When the band of the antisymmetric deformation of CH3 bonded to Si (4 modes per cell) at the reacting site after the step O-H* + SiMe3(OEt) → O-SiMe2(OEt)* + CH4 on amorphous SiO2 slab bearing 4.1 OH per square nanometer of surface (A_cell = 1.5 nm²) is calculated with PBEsol (remark: such values missed their lab check in r2SCAN+rVV10; one small patch, and a learned potential made the glass; the product may have lower forms), the harmonic freq. (intensity-weighted avg.) is 1382 cm-1. We ran PBEsol on the band of the skeletal bend at CH bonded to two C and Pt (mixed with the skeletal bend at C bonded to three C and Pt; the lower in wavenumber of 2 such; one mode per cell) at the reacting site after the step Pt(MeCp)Me3 → Pt(MeCp)Me2* + Me* on Ru(0001), with a quarter layer of O in hcp hollows (2×2) (1.0 nm² cell) (remark: such values missed their lab check in r2SCAN+rVV10; the product may have lower forms) and found that its ω_harm is 299 cm-1. When Mn on Ga's site next to Si on Ga's site in wurtzite GaN [P63mc] (charge 0, Cs symmetry, local vibrational mode: the 2nd highest of 8) is calculated with RPBE at r²SCAN's lattice (remark: may lie within the host's longitudinal optical band), the harmonic vibrational wavenumber is 770 cm-1. When the band of the Si-H stretch of SiH bonded to three Si (the highest in wavenumber of 3 such; one mode per cell) at the reacting site after the step Si-H* + Ir(acac)3 → Si-Ir(acac)2* + Hacac on H-terminated Si(100)-(2×1) (one H per dimer atom) (A_cell = 1.2 nm²) is calculated with r²SCAN+rVV10 (remark: the product may have lower forms), the ω_harm is 2262 cm-1, the fundamental frequency in the Morse oscillator model is 2191 cm-1 and the ω_harm (D in place of H) is 1625 cm-1.